{"formula": "gaseous TiO(OH)", "case": "name: hydroxooxotitanium", "xc": "ωB97M-V//ωB97X-D3(BJ)", "remark": "a ground state's spin is unsure", "change in the anion's energy on relaxing from the neutral's geometry [eV]": -0.11}
{"formula": "gaseous NbMe2", "case": "name: dimethylniobium", "xc": "ωB97M-V//ωB97X-D3(BJ)", "remark": "a ground state's spin is unsure", "change in the anion's energy on relaxing from the neutral's geometry [eV]": -0.05}